{"compound": "a-InGaZnO (In:Ga:Zn = 1:3:6)", "system": "Ga atom (neighbours O at 1.82, 1.83 and 1.90 Å; H at 1.70 Å; nearest metal Zn at 3.08 Å; 1.7 Å from the defect) at an O vacancy holding one H (charge +1; as H on metal; the missing O was bonded to 1 Ga and 2 Zn; nearest metals Zn at 1.8 Å, Ga at 1.8 Å, Ga at 2.8 Å, Zn at 2.9 Å and Zn at 3.4 Å)", "method": "LAK ΔSCF on r2SCAN geometries", "remark": "not checked against measurements; a learned potential made the glass; without the cell's charged background, about 0.2 eV higher per unit of positive charge", "Ga 2p binding energy relative to the average for gallium in the defect-free film [eV]": -0.16}
{"compound": "a-InGaZnO (In:Ga:Zn = 1:2:1)", "system": "Ga atom (neighbours O at 1.86, 1.90 and 1.93 Å; H at 1.54 Å; nearest metal Ga at 3.21 Å; 1.54 Å from the defect) at interstitial H (charge -1; as H on metal; nearest metals Ga at 1.5 Å, Ga at 2.6 Å, Ga at 2.8 Å, Ga at 3.4 Å and Zn at 3.4 Å)", "method": "r2SCAN ΔSCF", "remark": "not checked against measurements; a learned potential made the glass; usually not the lowest form at this charge; includes a lasting rearrangement of the glass; without the cell's charged background, about 0.2 eV higher per unit of positive charge", "Ga 2p binding energy relative to the average for gallium in the defect-free film [eV]": -0.10}
{"compound": "amorphous oxide of In and Ga in the atomic ratio 1:2", "system": "Ga atom (neighbours O at 1.75, 1.79 and 1.82 Å; nearest metal Ga at 2.84 Å; 2.15 Å from the defect) at an O vacancy (charge +2; the missing O was bonded to 2 Ga; nearest metals Ga at 2.2 Å, Ga at 2.7 Å, Ga at 2.9 Å, In at 3.4 Å and In at 3.5 Å)", "method": "r2SCAN ΔSCF", "remark": "not checked against measurements; a learned potential made the glass; without the cell's charged background, about 0.2 eV higher per unit of positive charge", "Ga 2p binding energy relative to the average for gallium in the defect-free film [eV]": 1.04}